* rhombohedral ZnLaAg$_{2}$ (R$\bar{3}$m, No. 166), on the lattice of MgLaAg2: HSE calculated bandgap energy 0.00 eV